Calculated properties

Crystal & Space group & System & Theory & Result \\
\hline
MoWCO & P3m1 & cell parameters taken from TaWCO & PBE & ⟨d_NN⟩ 2.042 angstrom; mean bond length between the Mo site and its 4 nearest neighbours 2.111 angstrom \\
La4O3Se3 & P2/m & cell parameters taken from La4O3S3 & PBEsol & ⟨d_NN⟩ 2.546 angstrom; average distance from the Se site to the atoms in its nearest-neighbour shell 2.900 angstrom \\
β-TaNO & P21/c & under uniaxial strain of +1.5% in the [100] direction, other dimensions fixed & LDA & ⟨d_NN⟩ 2.022 angstrom; shortest O–neighbor distance in the first coordination shell 2.008 angstrom; maximum first-shell bond length around oxygen 2.140 angstrom \\
AgGaOTe & R3m & cell parameters taken from AgGaOSe & PBEsol & ⟨d_NN⟩ 2.344 angstrom; mean bond length between the Te site and its 6 nearest neighbours 2.792 angstrom \\
AlBN2 & P3m1 & ε_biax = -4.5% in the (0001) plane, all other strains zero & PBEsol & ⟨d_NN⟩ 1.605 angstrom; shortest N–neighbor distance in the first coordination shell 1.503 angstrom; maximum first-shell bond length around nitrogen 1.861 angstrom \\
In3AlAs4 & Pmm2 & cell parameters taken from In3AlP4 & PBE & ⟨d_NN⟩ 2.484 angstrom; mean bond length between the As site and its 4 nearest neighbours 2.531 angstrom \\
RuGa & Pnma & cell parameters taken from AuGa & r2SCAN & ⟨d_NN⟩ 2.616 angstrom; mean bond length between the Ru site and its 10 nearest neighbours 2.824 angstrom \\
Sc2GaAlN4 & P3m1 & -3% biaxial strain in the (0001) plane, other dimensions held & PBEsol & ⟨d_NN⟩ 1.938 angstrom; shortest Ga–neighbor distance in the first coordination shell 1.940 angstrom; maximum first-shell bond length around gallium 1.947 angstrom \\
Co8Ge5Si3 & R3 & sheared by +2.25% between the [0001] and [1-100] axes & PBE & ⟨d_NN⟩ 2.344 angstrom; shortest Ge–neighbor distance in the first coordination shell 2.335 angstrom; maximum first-shell bond length around germanium 2.871 angstrom \\
CoNiGeSi & Pmc21 & sheared by +5.4% between the [001] and [100] axes & LDA & ⟨d_NN⟩ 2.253 angstrom; shortest Ni–neighbor distance in the first coordination shell 2.291 angstrom; maximum first-shell bond length around nickel 2.745 angstrom \\
Ba2NbZrO6 & P4/mmm & +6.75% shear strain between [110] and [001] & PBE & ⟨d_NN⟩ 2.233 angstrom; shortest O–neighbor distance in the first coordination shell 2.044 angstrom; maximum first-shell bond length around oxygen 2.148 angstrom \\
WTiS2Se2 & P-6m2 & on the lattice of WNbS2Se2 & PBE+D3(BJ) & ⟨d_NN⟩ 2.478 angstrom; mean bond length between the Ti site and its 6 nearest neighbours 2.522 angstrom \\
NbZrCN & R3m & on the lattice of HfZrCN & PBE & ⟨d_NN⟩ 2.287 angstrom; mean bond length between the Nb site and its 6 nearest neighbours 2.287 angstrom \\
Fe4RhCo3 & P4/mmm & ε_biax = -3.6% in the (001) plane, all other strains zero & PBEsol & ⟨d_NN⟩ 2.388 angstrom; shortest Co–neighbor distance in the first coordination shell 2.369 angstrom; maximum first-shell bond length around cobalt 2.447 angstrom \\
Sc2GaN3 & P-3m1 & on the lattice of Sc2InN3 & PBEsol & ⟨d_NN⟩ 2.257 angstrom; mean bond length between the Ga site and its 6 nearest neighbours 2.232 angstrom \\
orthorhombic copper germanide & - & sheared by +2.4% between the [001] and [100] axes & PBEsol & ⟨d_NN⟩ 2.538 angstrom; shortest Ge–neighbor distance in the first coordination shell 2.542 angstrom; maximum first-shell bond length around germanium 2.646 angstrom \\
SiSn & P3m1 & ε_biax = +3% in the (0001) plane, all other strains zero & PBE & ⟨d_NN⟩ 2.634 angstrom; shortest Si–neighbor distance in the first coordination shell 2.610 angstrom; maximum first-shell bond length around silicon 2.679 angstrom \\
HfVPtSe6 & P3m1 & +2% biaxial strain in the (11-20) plane, other dimensions held & PBE+D3(BJ) & ⟨d_NN⟩ 2.571 angstrom; shortest V–neighbor distance in the first coordination shell 2.538 angstrom; maximum first-shell bond length around vanadium 2.575 angstrom \\
TaSnPt2Te8 & P2/m & ε_biax = +1.5% in the (001) plane, all other strains zero & r2SCAN+D3(BJ) & ⟨d_NN⟩ 2.760 angstrom; shortest Sn–neighbor distance in the first coordination shell 2.952 angstrom; maximum first-shell bond length around tin 2.982 angstrom \\
Pt2Bi3As & P21 & cell parameters taken from Pt2Bi3P & PBEsol & ⟨d_NN⟩ 2.626 angstrom; mean bond length between the As site and its 4 nearest neighbours 2.601 angstrom \\
CsSr2AsCl2 & P-6m2 & sheared by +1.5% between the [0001] and [1-100] axes & PBEsol & ⟨d_NN⟩ 3.157 angstrom; shortest Cs–neighbor distance in the first coordination shell 3.366 angstrom; maximum first-shell bond length around cesium 3.419 angstrom \\
β-FeB & Pnma & +2.25% uniaxial strain along [010], other dimensions held & PBE & ⟨d_NN⟩ 1.975 angstrom; shortest B–neighbor distance in the first coordination shell 1.816 angstrom; maximum first-shell bond length around boron 1.816 angstrom \\
Mo3ReS8 & Pmm2 & +3% uniaxial strain along [100], other dimensions held & PBE+D3(BJ) & ⟨d_NN⟩ 2.392 angstrom; shortest Mo–neighbor distance in the first coordination shell 2.398 angstrom; maximum first-shell bond length around molybdenum 2.429 angstrom \\
wurtzite AlN & P63mc & +1.5% shear strain between [0001] and [1-100] & PBEsol & ⟨d_NN⟩ 1.889 angstrom; shortest N–neighbor distance in the first coordination shell 1.888 angstrom; maximum first-shell bond length around nitrogen 1.904 angstrom \\
ScTe (scandium monotelluride) & P63/mmc & under uniaxial strain of +3% in the [11-20] direction, other dimensions fixed & r2SCAN & ⟨d_NN⟩ 2.941 angstrom; shortest Sc–neighbor distance in the first coordination shell 2.920 angstrom; maximum first-shell bond length around scandium 3.025 angstrom \\
Sr4Nb2O9 & P-3m1 & cell parameters taken from Ba4Nb2O9 & r2SCAN & ⟨d_NN⟩ 2.154 angstrom; average distance from the Sr site to the atoms in its nearest-neighbour shell 2.832 angstrom \\
ZrTi2GeO8 & Cm & +1.5% shear strain between [100] and [010] & LDA & ⟨d_NN⟩ 1.906 angstrom; shortest O–neighbor distance in the first coordination shell 1.837 angstrom; maximum first-shell bond length around oxygen 2.133 angstrom \\
HfPtS4 & P2/m & under uniaxial strain of +1.6% in the [001] direction, other dimensions fixed & PBE+D3(BJ) & ⟨d_NN⟩ 2.449 angstrom; shortest Pt–neighbor distance in the first coordination shell 2.420 angstrom; maximum first-shell bond length around platinum 2.445 angstrom \\
double perovskite LiSr2ReO6 & Fm-3m & under uniaxial strain of +3% in the [111] direction, other dimensions fixed & r2SCAN & ⟨d_NN⟩ 2.076 angstrom; shortest Li–neighbor distance in the first coordination shell 2.089 angstrom; maximum first-shell bond length around lithium 2.089 angstrom \\
Ga2TeSe & R3m & - & PBE+D3(BJ) & ⟨d_NN⟩ 2.512 angstrom; lattice parameter a 3.938 angstrom; length of lattice vector c 24.31 angstrom; mean bond length between the Ga site and its 4 nearest neighbours 2.547 angstrom \\
AgCuAs2S2 & Pmc21 & under uniaxial strain of +1.6% in the [100] direction, other dimensions fixed & PBEsol & ⟨d_NN⟩ 2.308 angstrom; shortest Cu–neighbor distance in the first coordination shell 2.277 angstrom; maximum first-shell bond length around copper 2.426 angstrom \\
InScAl2O6 & I-42m & on the lattice of YScAl2O6 & PBEsol & ⟨d_NN⟩ 1.934 angstrom; mean bond length between the In site and its 8 nearest neighbours 2.400 angstrom \\